Crystal, Symmetry, Theory, Remark, Result
triclinic Fe5(PO4)4, P-1, "HSE06, on the structure from r2SCAN+U", -, high-frequency dielectric constant 3.33
AlTi3N2 MAX phase, -, r²SCAN, -, K0 194 GPa
Mo9O26, P2/c, r2SCAN+U, -, theoretical minimum direct band gap 0.37 eV
monoclinic LaMo2O6, P21, "r2SCAN+U with independent particles and r2SCAN+U's gap, where absorption reaches 1 per μm", "by direct transitions alone, 0.05 eV above the indirect gap", optical absorption edge taken at α = 1 μm⁻¹ 1.59 eV
YRu2, P63/mmc, r²SCAN, -, average volume per atom 18 Å³/atom
monoclinic Nb2Te4O13, Pc, r²SCAN, -, shear modulus 30 GPa; elastic modulus 74 GPa
hexagonal Zr5CuBi3, P63/mcm, r²SCAN, -, density 9.66 g/cm^3; ΔE vs. competing phases -67 meV per atom; cohesive energy of the solid 4.83 eV atom⁻¹; N(EF) 0.50 per eV per atom
K3MoO4, Pmn21, r2SCANh, -, average volume per atom 21 Å³/atom
monoclinic Ag2CdSnSe2S2, C2, the Bethe-Salpeter equation for an X-ray absorption spectrum (on r2SCAN's bands), -, S K-edge XANES first-peak cross section (BSE) 0.14 Mb
CaCu4P3, P4/mmm, r²SCAN, -, heat of formation -0.5 eV atom⁻¹
rhombohedral NaZn4As3, R-3m, r2SCAN+rVV10, -, K0 52 GPa
Ti5O, C2/c, r²SCAN, -, "relative spread of the superconducting gap over the Fermi surface (r2SCAN, with any SOC correction) 91 %; clean-limit London penetration depth 119 nm; r2SCAN superconducting coherence length in the clean limit, including any spin-orbit correction 229 nm; product λ⟨ω²⟩ of EPC constant and mean square phonon frequency in r2SCAN, with any SOC correction 263 meV²; r2SCAN logarithmically averaged phonon energy ħω_log, with the spin-orbit coupling correction if any 18.1 meV"
tetragonal Sb2O(SO4)2, P41212, r²SCAN, -, heat of formation -1.4 eV atom⁻¹
cubic Cu4ZrTe4, P-43m, r²SCAN, -, density 6.34 g/cm^3; ΔE vs. competing phases 56 meV per atom; cohesive energy of the solid 3.74 eV atom⁻¹
SrPt2, Fd-3m, G₀W₀@r2SCAN, -, τe at 2 eV (G₀W₀) 6.5 fs; G0W0 electron inelastic mean free path at 2 eV 3.5 nm; G0W0 electron inelastic mean free path at 5 eV 1.3 nm; τh at 2 eV (G₀W₀) 7.0 fs; hole IMFP at 2 eV (G0W0) 1.9 nm
FeB-type titanium monosilicide, Pnma, PBEsol with the coupling to phonons, -, Sommerfeld coefficient 1.29 mJ/(mol K²)